Simulation summary

* Fe(BF₄)F (C2/c, no. 15): PBEsol+U+V (U and V by linear response) highest PBEsol+U+V on-site magnetic moment 3.34 μB